First-principles data

formula, case, functional, remark, result
bare monoclinic-phase HfO₂ (001) substrate, "C atom (bonded to 3 H and C; one of 2 alike) of intact adsorbed iPrOH, coverage = 0.95/nm2", PBEsol ΔSCF on r²SCAN+rVV10 geometries, "not checked against measurements; the surface is metastable, as it has a lower form; at best metastable, as a reacted form is lower; a bond of the surface opens", "C 1s BE shift relative to C bonded to 3 H and C in isolated gas-phase IPA, 2-atom average -0.05 eV"
OH-terminated amorphous SiO₂ (4.1 OH nm⁻²), "C atom (in C4H13N2Si; bonded to 3 H and N; one of 4 alike) of the adsorbed product of the step O-H* + SiH(NMe2)3 → O-SiH(NMe2)2* + HNMe2, coverage = 0.69/nm2", PBEsol ΔSCF on r²SCAN+rVV10 geometries, "not checked against measurements; one small patch, and a learned potential made the glass; the surface is metastable, as it has a lower form; the product may have lower forms", C 1s core-electron binding energy shift (ΔCEBE) from C attached to 3 H and one N in gaseous (Me2N)3SiH 0.12 eV